When C on O's site next to Ca on Al's site in α-Al2O3 (space group R-3c) (charge +1) is calculated with DFT-r2SCAN, the Bader partial charge q on one aluminum atom lying 2.2 Å from the defect center is 2.44 e, the Bader partial charge q on one oxygen atom lying 2.2 Å from the defect center is -1.35 e, the Bader partial charge q on one aluminum atom lying 2.4 Å from the defect center is 2.44 e, the Bader partial charge q on one oxygen atom lying 2.5 Å from the defect center is -1.64 e, the Bader partial charge q on one aluminum atom lying 2.6 Å from the defect center is 2.47 e and the Bader partial charge q on one oxygen atom lying 2.6 Å from the defect center is -1.38 e. We ran DFT-r2SCAN on Al on Hf's site next to interstitial Cu in monoclinic HfO2 (space group P21/c) (charge 0, atom: Al with 5 O at 1.79 to 2.04 Å and 1 Cu at 2.42 Å, part of the defect) and found that its Al Bader charge q (ground state) is 2.50 e.